DFT results

At the ωB97M-V//ωB97X-D3(BJ) level, gaseous W(OMe)2 (name: dimethoxotungsten) (remark: the singlet is spin-contaminated, so the true gap is probably about twice this; a ground state's spin is unsure) shows an E(singlet) − E(triplet) of 0.35 eV.